Computed values

Within r2SCAN, CaCu₂Si (101) (Pnma, No. 62) is found to have a WF of 2.58 eV. ZrTaN (001) (P4/nmm, No. 129) was studied in r²SCAN+rVV10, where its WF equals 2.95 eV. Within r2SCAN, Pr₂ScSi₂ (111) (P4/mbm, No. 127) is found to have a WF of 3.59 eV. Pr₂MgSi₂ (210) (P4/mbm, No. 127) was studied in r2SCAN, where its WF equals 3.78 eV. TcIr₂ (131) (Cmcm, No. 63) was studied in r2SCAN, where its WF equals 5.22 eV. Within r2SCAN, FePd₅ (100) (Cmmm, No. 65) is found to have a WF of 4.81 eV. Within r2SCAN, MgHf₂N₃ (203) (Pnma, No. 62) is found to have a WF of 2.06 eV. Hf₂ZrFe₉ (101̄7) (R3̄m, No. 166) was studied in r2SCAN, where its WF equals 3.97 eV. The (11-20) surface of Cu2HfSn (P63/mmc) was studied in r2SCAN, where its WF equals 4.70 eV. Within r2SCAN, Ni₂AuAl (110) (P4/mmm, No. 123) (no spin) is found to have a WF of 4.30 eV. La₃MgN (111) (Pm3̄m, No. 221) was studied in PBEsol, where its WF equals 3.11 eV. Within r2SCAN, SmGa (100) (Fm3̄m, No. 225) is found to have a WF of 3.76 eV. Within r²SCAN+rVV10, BaCuTe₂ (111) (P4/nmm, No. 129) is found to have a WF of 4.54 eV. The (331) surface of YPd2Sn (Fm-3m) was studied in PBEsol, where its WF equals 3.37 eV. GdCd₃ (101̄0) (P6₃/mmc, No. 194) was studied in r2SCAN, where its WF equals 3.88 eV. ThPt₂Zn₄ (201) (P4₂/mnm, No. 136) was studied in r2SCAN, where its WF equals 3.89 eV. The (01-15) surface of Mg2IrCu3 (R-3m) was studied in PBEsol, where its WF equals 4.29 eV. TaMn (110) (Pm3̄m, No. 221) (no spin) was studied in r2SCAN, where its WF equals 4.73 eV. Within r2SCAN, the (21-30) surface of MgNi2Sb (P63/mmc) (no spin) is found to have a WF of 4.44 eV. Within r2SCAN, the (130) surface of Zr3CuS (Cmcm) is found to have a WF of 3.83 eV. EuMg₂Ag (010) (Cmcm, No. 63) was studied in r2SCAN, where its WF equals 2.62 eV. Fe₂Al₁₃ (112̄) (P1̄, No. 2) was studied in r2SCAN, where its WF equals 4.05 eV. Cu₃Au₄In (101) (I4/mmm, No. 139) was studied in r2SCAN, where its WF equals 4.55 eV. TiNbGa (101̄0) (P6₃/mmc, No. 194) was studied in r2SCAN, where its WF equals 3.98 eV.